First-principles data

SnBi2ZrO6 (R3)
functional: HSE06
remark: doubtful: the cell's symmetry or starting geometry may have kept it from a lower structure
mean distance to the nearest neighbour: 2.178 Å
shortest distance from Sn to its first shell of neighbours: 2.436 Å
longest distance from Sn to its first shell of neighbours: 2.473 Å